tetragonal Rb₄TeSe in No. 123 by r2SCAN+rVV10 => rubidium electric field gradient (Vzz) 0.89 ×10²¹ V/m², EFG asymmetry (Rb) 0.92, abs(CQ) for Rb 2.87 MHz, highest zero-field quadrupole resonance frequency of the Rb nuclei 1.62 MHz, tellurium electric field gradient (Vzz) 2.04 ×10²¹ V/m², EFG asymmetry (Te) 0.00
TlPuSe4 in P4/nbm by r2SCAN+rVV10 => thallium electric field gradient (Vzz) -4.70 ×10²¹ V/m², EFG asymmetry (Tl) 0.03, selenium electric field gradient (Vzz) 50.6 ×10²¹ V/m², EFG asymmetry (Se) 0.09
monoclinic iron thorium sulfide (FeTh₂S₅) in No. 15 by r²SCAN => iron electric field gradient (Vzz) 12.4 ×10²¹ V/m², EFG asymmetry (Fe) 0.98, thorium electric field gradient (Vzz) -15.1 ×10²¹ V/m², EFG asymmetry (Th) 0.90, abs(CQ) for Th 1136 MHz, highest zero-field quadrupole resonance frequency of the Th nuclei 305 MHz
tetragonal iron osmium oxide (FeOsO₄) in No. 109 by r2SCAN+U => iron electric field gradient (Vzz) -4.24 ×10²¹ V/m², EFG asymmetry (Fe) 0.36
KMnCmWO6 in P21 by r2SCAN+U => potassium electric field gradient (Vzz) 1.42 ×10²¹ V/m², EFG asymmetry (K) 0.69, abs(CQ) for K 2.08 MHz, highest zero-field quadrupole resonance frequency of the K nuclei 1.12 MHz, manganese electric field gradient (Vzz) -0.69 ×10²¹ V/m², EFG asymmetry (Mn) 0.97
ScCu3Ga2 in P63/mmc by r²SCAN => scandium electric field gradient (Vzz) -0.95 ×10²¹ V/m², EFG asymmetry (Sc) 0.00, abs(CQ) for Sc 5.03 MHz, highest zero-field quadrupole resonance frequency of the Sc nuclei 1.08 MHz, gallium electric field gradient (Vzz) 5.26 ×10²¹ V/m², EFG asymmetry (Ga) 0.00
orthorhombic barium gallium germanide (Ba₂GaGe₃) in No. 69 by r²SCAN => gallium electric field gradient (Vzz) -0.68 ×10²¹ V/m², EFG asymmetry (Ga) 0.61, abs(CQ) for Ga 2.83 MHz, highest zero-field quadrupole resonance frequency of the Ga nuclei 1.50 MHz
monoclinic cesium thallium iodide (Cs₅TlI₆) in No. 12 by r2SCAN+rVV10 => thallium electric field gradient (Vzz) 0.53 ×10²¹ V/m², EFG asymmetry (Tl) 0.26
tetragonal MgIn₁₅Sn₄ intermetallic in No. 123 by r²SCAN => magnesium electric field gradient (Vzz) 0.19 ×10²¹ V/m², EFG asymmetry (Mg) 0.00, abs(CQ) for Mg 0.898 MHz, highest zero-field quadrupole resonance frequency of the Mg nuclei 0.269 MHz
trigonal cesium potassium zinc hydride (CsK₃Zn₂H₈) in No. 164 by r²SCAN => cesium electric field gradient (Vzz) -15.8 ×10²¹ V/m², EFG asymmetry (Cs) 0.00, abs(CQ) for Cs 1.31 MHz, highest zero-field quadrupole resonance frequency of the Cs nuclei 0.280 MHz, zinc electric field gradient (Vzz) 0.165 ×10²¹ V/m², EFG asymmetry (Zn) 0.00
monoclinic Zr₃PSe₃ in No. 11 by r²SCAN => phosphorus electric field gradient (Vzz) 0.54 ×10²¹ V/m², EFG asymmetry (P) 0.55
monoclinic strontium rhodium germanide (Sr₂Rh₂Ge) in No. 15 by r²SCAN => strontium electric field gradient (Vzz) 8.75 ×10²¹ V/m², EFG asymmetry (Sr) 1, abs(CQ) for Sr 64.5 MHz, highest zero-field quadrupole resonance frequency of the Sr nuclei 9.83 MHz, rhodium electric field gradient (Vzz) -9.60 ×10²¹ V/m², EFG asymmetry (Rh) 0.34